Simulation summary

Q: What does RPBE//r2SCAN+rVV10 give for the reaction Si2H6(g) → SiH3* + SiH3* (dissociative adsorption; SiH3 goes to the Si adatom and SiH3 to the Si rest atom) at an adatom and the nearest rest atom (bare Si and bare Si) on adatom-reconstructed clean Si(111)-2×2 (1.54 nm² supercell) (remark: r2SCAN+rVV10 missed its lab check on barriers)?
A: The forward reaction barrier from the adsorbed state is 0.51 eV, the relative energy of the transition state (zero = separated reactants) is 0.71 eV, the backward reaction barrier is 2.19 eV and the ΔE‡_overall, largest rise from any state to a subsequent one is 0.71 eV.